When KFeSi₂O₆ (space group P1, #1) is calculated with r²SCAN+U, the maximum local moment m_max is 3.74 Bohr magnetons, the saturation magnetic polarisation J_s is 0.00 T and the energy by which FM order is favored over the best competing order is -111.9 meV per magnetic atom.

We ran GGA-PBE on Mn₄W₃O₁₃ (space group P4̄3m, #215) and found that its maximum local moment m_max is 3.84 Bohr magnetons, its saturation magnetic polarisation J_s is 0.00 T and its energy by which FM order is favored over the best competing order is -49 meV per magnetic atom.

We ran r²SCAN+U on Li₉Fe₅O₁₄ (space group C2, #5) and found that its maximum local moment m_max is 3.97 Bohr magnetons, its saturation magnetic polarisation J_s is 0.00 T and its energy by which FM order is favored over the best competing order is -6 meV per magnetic atom.

When K2Mn2FeS4 (space group Ibam) is calculated with r²SCAN+rVV10, the maximum local moment m_max is 3.92 Bohr magnetons, the saturation magnetic polarisation J_s is 0.00 T and the energy by which FM order is favored over the best competing order is -308.3 meV per magnetic atom.

When RuO₂ (space group P4₂/mnm, #136) is calculated with r²SCAN+rVV10, the maximum local moment m_max is 0.73 Bohr magnetons, the saturation magnetic polarisation J_s is 0.00 T, the magnitude of the spin polarisation P at the Fermi energy is 0.0 % and the energy by which FM order is favored over the best competing order is -26 meV per magnetic atom.

When AlCrTaO₆ (space group P4₂nm, #102) is calculated with r²SCAN+U, the maximum local moment m_max is 1.77 Bohr magnetons, the saturation magnetic polarisation J_s is 0.26 T and the energy by which FM order is favored over the best competing order is 3.8 meV per magnetic atom.

We ran r²SCAN on Mn₂CoNi (space group P4/mmm, #123) and found that its maximum local moment m_max is 3.41 Bohr magnetons, its saturation magnetic polarisation J_s is 2.20 T, its magnitude of the spin polarisation P at the Fermi energy is 79 % and its energy by which FM order is favored over the best competing order is 89.7 meV per magnetic atom.

When Li₂CoVO₄ (space group Pc, #7) is calculated with r²SCAN+rVV10, the maximum local moment m_max is 2.30 Bohr magnetons, the saturation magnetic polarisation J_s is 0.27 T and the energy by which FM order is favored over the best competing order is 9 meV per magnetic atom.